First-principles data

compound; space group; method; theoretical minimum direct band gap [eV]
hauerite (MnS2); Pa-3; vdW-DF2; 0.70
HfGeO4; I41/a; BLYP; 3.93